DFT results

We ran DFT-LDA on In5GaAsPSb4 (Cm) (-0.5% uniaxial strain along [100]) and found that its volume is 30.0 Å³/atom.
When WRuCoNi (#47) is calculated with HSE06 hybrid DFT (remark: doubtful), the volume is 12.7 Å³/atom.